First-principles data

pair of bare W(110) and, as its reference, amorphous SiO$_{2}$ with 4.1 OH/nm², initial uptake of Hf(NO3)4 after the inhibitor bis(dimethylamino)dimethylsilane (100 Pa; a layer with a one-molecule gap in each cell wherever it stays), at 10 Pa precursor by transition-state theory on optB88-vdW//r2SCAN+rVV10 (no better than guessing on published processes) (remark: r2SCAN+rVV10 missed its lab check on sticking probabilities; first steps on ideal surfaces, not a film's selectivity; one patch of a glass that a learned potential made; the slab has a lower form; this approach missed its lab check on selectivity; uptake on SiO2 may be too high; uptake on W(110) may be too high) -> decadic logarithm of the uptake rate ratio r(W(110))/r(SiO$_{2}$) at 150 °C 0.0, decadic logarithm of the uptake rate ratio r(W(110))/r(SiO$_{2}$) at 250 °C 0.2, decadic logarithm of the uptake rate ratio r(W(110))/r(SiO$_{2}$) at 350 °C 0.9